Calculations on orthorhombic Tl2SrO4 in Pnma with r2SCAN meta-GGA yield a magnetic moment of 0.00 μB/atom.